Computed values

| formula | space group | case | method | remark | result | expt. |
|---|---|---|---|---|---|---|
| TaW | - | (100) film, about 11 Å thick, with Mo for the outermost Ta | DFT (LDA) | - | work function Φ 4.38 eV | - |
| zirconium(IV) oxide (ZrO2) | Pbcn, orthorhombic | neutral zirconium interstitial, 24 atoms per supercell | DFT (LDA) | doubtful | M_tot per cell 0.433 Bohr magnetons; max. atomic spin moment m_s 0.118 Bohr magnetons | - |
| NbWSi4 | C2/m | (100) surface, 16.1 Å film | DFT-PBEsol | - | density of states within about 0.2 eV of the Fermi energy 0.451 states/eV per atom | - |
| Sn2S3Se | Cm, monoclinic | atomically thin sheet, layer number N = 1 | HSE06@PBE | - | computed electronic band gap 1.78 eV | - |
| YScSi2O7 | C2, monoclinic | neutral silicon vacancy, 33 atoms per supercell | DFT (LDA) | doubtful | M_tot per cell 1.999 Bohr magnetons; max. atomic spin moment m_s 0.803 Bohr magnetons | - |
| corundum-type In2O3 | R-3c | (0001) surface, 7.4 Å film | DFT-PBE | - | electron affinity χ 5.01 eV | In2O3 (Ia-3): electron affinity = 4.45 eV |
| CdHgZr2P3Cl3 | Cm | - | PBE+D3(BJ) | - | hole conductivity effective mass (directional harmonic mean) 0.649 m_0; Γ-point frequency of the computational cell's topmost phonon branch 350.0 cm⁻¹ | - |
| SrCu2Sb2(100) surface | P4/nmm, tetragonal | t_film = 9.0 Å | DFT-r2SCAN | - | density of states within about 0.2 eV of the Fermi energy 0.392 states/eV per atom | - |